First-principles data

HSE06 on r2SCAN geometries predicts that W migration by the vacancy mechanism in TiN (Fm-3m) (on Ti's site, paired with a vacancy of Ti) (remark: not checked against measurements; a hybrid on so coarse a k-mesh is unreliable in a metal; activation energies built on it missed their lab check) has a 3D migration barrier of 4.39 eV and an E_saddle,max (solute hops) − E_min (solute–vacancy pair) of 4.39 eV.